Computed values

formula; system; functional; remark; result
clean Ru(0001); ordered monolayer of the phosphonic acid C11H26NO3P (R-PO(OH)2 → RPO3H* + ½ H2, R = 11-aminoundecyl), surface density 3.97 molecules per nm², 1 in each cell; rev-vdW-DF2; "this kind of calculation missed its lab check; such changes were mostly too negative"; ΔWF upon coating -3.49 eV
pristine anatase TiO2(101); ordered monolayer of the thiol C6H6S (R-SH → RS* + H*, R = phenyl, H* on a surface anion), surface density 5.17 molecules per nm², 2 in each cell; optB88-vdW on rev-vdW-DF2 geometries; "this kind of calculation missed its lab check; such changes were mostly too negative"; surface-dipole contribution to the work function change on coating (vacuum-level step, no band bending) -1.01 eV
clean Mo(110); ordered monolayer of the sulfonic acid C4H10O3S (R-SO3H → RSO3* + ½ H2, R = butyl), surface density 4.09 molecules per nm², 2 in each cell; optB88-vdW on rev-vdW-DF2 geometries; "this kind of calculation missed its lab check; such changes were mostly too negative; noisy by about 0.05 eV"; ΔWF upon coating -2.91 eV
(0001)-oriented α-Al2O3 with a hydroxylated surface (15.3 bridging OH sites/nm²); ordered monolayer of the silanetriol C6H8O3Si (O-H* + R-Si(OH)3 → O-Si(OH)2R* + H2O, R = phenyl), surface density 3.41 molecules per nm², 2 in each cell; BEEF-vdW on rev-vdW-DF2 geometries; "this kind of calculation missed its lab check; such changes were mostly too negative; the silanes aren't cross-linked"; surface-dipole contribution to the work function change on coating (vacuum-level step, no band bending) 0.34 eV